Simulation summary

- GeSb2Se2Te2, point defect V_Ge[0] in a sheet, pure-element reservoirs, 28-atom supercell: SevenNet-0 (machine-learned potential) (remark: doubtful: it includes the strain energy of another functional's geometry) formation energy 1.0 eV
- TiZrN2 in R-3m, point defect V_Zr[0], pure-element reservoirs, 28-atom supercell: DFT-PBEsol formation energy 2.9 eV
- W2Mo2SSe7 in P3m1, neutral W-on-Mo antisite (site 2 of 2), 36-atom cell, from the pure elements: DFT (LDA) (remark: doubtful: it includes the strain energy of another functional's geometry) formation energy 0.5 eV
- BiSb3Te6, neutral Te vacancy (site 5 of 6) in a sheet, 20-atom cell, from the pure elements: LAK (remark: doubtful: it includes the strain energy of another functional's geometry) formation energy 1.0 eV
- CuAgAl2Se4 in I-4, neutral Al vacancy (site 1 of 2), 32-atom cell, from the pure elements: MACE-MPA-0+D3(BJ) (machine-learned potential) formation energy 3.1 eV
- Ti7HfSi8 in Pm, point defect V_Ti[0] (site 1 of 7), pure-element reservoirs, 32-atom supercell: DFT-r2SCAN formation energy 3.5 eV
- tellurium-I, point defect O_i[0], pure-element reservoirs, 27-atom supercell: LAK (remark: doubtful: it includes the strain energy of another functional's geometry) formation energy -0.5 eV
- VCoSb in F-43m, neutral Sb vacancy, 24-atom cell, from the pure elements: PET-OMat-S (machine-learned potential) formation energy 3.3 eV
- Pb2SSe in R-3m, neutral S vacancy, 28-atom cell, from the pure elements: PET-MAD-S 1.6 (machine-learned potential) formation energy 2.8 eV
- GeBiSbSe4 in R3m, neutral Se vacancy (next to 3 Bi and 3 Ge), 28-atom cell, from the pure elements: PET-OMAD-S (machine-learned potential) (remark: doubtful: it includes the strain energy of another functional's geometry) formation energy 1.7 eV
- CuAl2-type In2Ag, point defect In_i[0], 24-atom simulation cell, Ag-rich chemical potentials: DFT-r2SCAN (remark: doubtful: it includes the strain energy of another functional's geometry) formation energy 0.6 eV
- CSi3 in P3m1, point defect V_Si[0] (next to 1 C), 36-atom simulation cell, C-rich chemical potentials: PET-OMat-S (machine-learned potential) formation energy 0.0 eV